formula & functional & remark & Em of the substitutional S–Rh vacancy pair along [1-10] [eV] & Em of the substitutional S–Rh vacancy pair along [33-2] [eV] & S interstitial(cy) migration barrier along [1-10] [eV] & S interstitial(cy) migration barrier along [33-2] [eV] \\
\hline
S transport along the Σ11 (113)/[1-10] symmetric tilt grain boundary in face-centred cubic Rh & PBEsol & the same calculation in r2SCAN missed its lab check & 1.34 & 1.69 & 2.05 & 2.39 \\